| crystal | symmetry | case | method | remark | result |
|---|---|---|---|---|---|
| orthorhombic MoPt$_{2}$ | Cmmm, orthorhombic | - | r2SCAN meta-GGA | - | average DOS within approximately ±0.4 eV of the Fermi level 0.789 states/eV per atom |
| Ti$_{3}$In | - | (001) slab, about 10 Å thick ({10-10} on the underlying hexagonal axes) | r2SCAN meta-GGA | - | average DOS within approximately ±0.2 eV of the Fermi level 0.989 states/eV per atom |
| cubic ZrCo$_{2}$Zn | Fm-3m, cubic | neutral Co$_\text{Zr}$, 32-atom cell | DFT (PBEsol) | - | average DOS within approximately ±0.4 eV of the Fermi level 0.689 states/eV per atom; spin polarisation near the Fermi level -13.12 %; largest on-site spin moment 1.766 μ_B |
| monoclinic Si$_{3}$Ge$_{2}$C$_{3}$ | C2, monoclinic | - | HSE06 hybrid DFT | - | calculated bandgap 1.0 eV |
| tetragonal Sr$_{5}$O$_{4}$ (001) | I4/m, tetragonal | 10.4 Å film | r2SCAN meta-GGA | - | γ$_{surf}$ 0.4 J/m2 |
| tetragonal YZrBi | I4/mmm, tetragonal | Pb$_\text{Bi}$, 1 in 10 | PET-OMat-S (machine-learned potential) | - | energy of substitution 0.5 eV |
| orthorhombic Sb$_{2}$OS$_{2}$ (100) | Cmc2$_{1}$, orthorhombic | 7.7 Å film | r2SCAN meta-GGA | - | γ$_{surf}$ 0.2 J/m2 |
| orthorhombic ZrSb (010) | Cmcm, orthorhombic | 10.4 Å film | HSE06 hybrid DFT | - | work function φ 4.6 eV |
| UFe8Al4 | C2/m | - | DFT-LDA | doubtful | average DOS within approximately ±0.4 eV of the Fermi level 1.219 states/eV per atom; spin polarisation near the Fermi level -16.17 %; largest on-site spin moment 1.613 μ_B |
| L12 ScAl$_{3}$ | - | neutral V$_\text{Sc}$, 32-atom cell | r2SCAN meta-GGA | - | average DOS within approximately ±0.4 eV of the Fermi level 0.322 states/eV per atom |
| Au3Ag2 | I4/mmm | neutral Ag interstitial, 25-atom cell, Ag-rich | PET-OMat-S (machine-learned potential) | - | defect formation energy 3.3 eV |
| trigonal TaSn$_{3}$S$_{2}$Se$_{6}$ | P3m1, trigonal | neutral V$_\text{S}$ (next to 3 Ta), 36-atom cell | HISS | - | average DOS within approximately ±0.4 eV of the Fermi level 0.141 states/eV per atom |
| tetragonal Ta$_{2}$V$_{2}$Cr$_{3}$W$_{5}$Mo$_{4}$ | I-42m, tetragonal | - | vdW-DF-cx | doubtful: it includes the strain energy of another functional's geometry | formation energy per atom 0.0 eV atom⁻¹ |
| tetragonal Sr$_{2}$AgCu$_{3}$As$_{4}$ | P-4m2, tetragonal | neutral V$_\text{Cu}$ (4-fold site), 30-atom cell, from the pure elements | PET-OMat-S (machine-learned potential) | - | defect formation energy 0.3 eV |
| RbK2TlCl4 | P2/m, No. 10 | substitutional Se on the Cl site (Se_Cl) (next to 3 K, 1 Rb and 2 Tl), sublattice concentration 1/16 | DFT (PBEsol) | - | M$_{tot}$ per cell 1 μ_B; largest on-site spin moment 0.431 μ_B |
| tetragonal CrNi$_{6}$Sn | P4/mmm, tetragonal | Nb$_\text{Cr}$, 1 in 4 | r2SCAN+rVV10 | - | average DOS within approximately ±0.4 eV of the Fermi level 0.898 states/eV per atom; spin polarisation near the Fermi level 31.00 %; M$_{tot}$ per cell 7.495 μ_B; largest on-site spin moment 2.568 μ_B |
| trigonal ordered Zr$_{0.25}$Ti$_{0.75}$V$_{2}$ | P3m1, trigonal | Cr$_\text{V}$ (site 1 of 4), 1 in 24 | r2SCAN meta-GGA | - | energy of substitution -0.1 eV |
| rhombohedral Mg$_{2}$Sc$_{2}$Ag$_{3}$ (0001) | R-3m, rhombohedral | 7.1 Å film | DFT (PBEsol) | - | γ$_{surf}$ 0.8 J/m2 |
| orthorhombic Cu$_{4}$Cd$_{2}$HfSnS$_{8}$ | Amm2, orthorhombic | - | DFT (PBEsol) | doubtful: it relaxed to a cell whose proportions differ from the given one's by over 8% | electron effective mass m* 0.13 m_0 |
| chalcopyrite CuGaSe$_{2}$ | - | Tl$_\text{Ga}$, 1 in 8 | SevenNet-l3i5 (machine-learned potential) | - | energy of substitution 1.1 eV |
| tetragonal MoMnCo$_{2}$ | P4/mmm, tetragonal | Zn$_\text{Mn}$, 1 in 8 | DFT (PBEsol) | - | a 3.573 Å; lattice constant c 3.575 Å; average distance from the dopant site to its 12 nearest neighbors 2.563 Å; ΔV$_{atom}$/V$_{atom}$ 0.618 % |
| monoclinic Zr$_{4}$IrPt$_{7}$Ag$_{4}$ | C2/m, monoclinic | close pair | r2SCAN meta-GGA | doubtful | E$_{int}$ of the pair (< 0 for attraction) -0.004 eV |
| monoclinic Sn$_{2}$ZrS$_{6}$ | C2/m, monoclinic | - | rev-vdW-DF2 | - | cell volume per atom 23 Å3/atom |
| monoclinic Ca$_{2}$Cu$_{2}$Sn (100) | C2/c, monoclinic | 14.1 Å film | r2SCAN meta-GGA | - | γ$_{surf}$ 0.9 J/m2 |